Simulation summary

HISS predicts that TaRh [No. 221] has a density of states within about 0.2 eV of the Fermi level of 0.977 states/eV per atom and a mean Fermi velocity of 5.800 10⁵ m/s.
hybrid DFT (HSE06) gives Li₄YSc₃Te₈ [No. 12] a mean electron effective mass of 0.40 m_e.
LAK predicts that Sc2AgMg [Cmcm] (remark: doubtful: it includes the strain energy of another functional's geometry) has a formation energy of -0.09 eV/atom.
AM05 gives PdPt3Si4 [P-1] (-4.5% uniaxial strain along [100], other dimensions held) a density of states within about 0.4 eV of the Fermi level of 0.245 states/eV per atom.
evGW0@r2SCAN gives orthorhombic molybdenum(VI) fluoride (+1.5% uniaxial strain along [001]) a computed smallest direct gap of 8.214 eV.
CAM-B3LYP gives Rb₂KHoF₆ [No. 87] a largest spin moment on one atom of 3.927 μB.
DFT (PBEsol) predicts that SrPbHf₂O₆ [No. 44] (+0.75% biaxial strain in the (100) plane) has a volume of 13.7 Å³/atom.
DFT (r2SCAN) gives Co2FeAl4 [I4mm] a bulk modulus of 127 GPa.
hybrid DFT (HSE06) predicts that cubic CsFeO₂ (remark: not the ground state) has a computed band gap of 2.75 eV.
hybrid DFT (HSE06) gives TaW₂N₃ [No. 155] a volume of 10.2 Å³/atom.
hybrid DFT (HSE06) predicts that InCrFCl₂ [No. 123] (spins up-up-down) has a largest spin moment on one atom of 3.097 μB and an energy relative to the parallel start of -10.12 meV per Cr atom.
DFT (LDA) gives RuRhCo [Pmm2] (remark: doubtful: it includes the strain energy of another functional's geometry) a formation energy of 0.14 eV/atom.
DFT (PBEsol) gives Ba₂SeH₂ [No. 139] (-1.6% uniaxial strain along [100]) a volume of 22.9 Å³/atom.
DFT (LDA) predicts that Ir4In3Pb3 [P2/m] has a density of states within about 0.2 eV of the Fermi level of 0.419 states/eV per atom.
r2SCAN+rVV10 gives CoNi₃Cu₄ [No. 35] a computed band gap of 0.00 eV.
DFT (r2SCAN) predicts that AgCuBr6 [R-3] has a density of states within about 0.2 eV of the Fermi level of 1.023 states/eV per atom.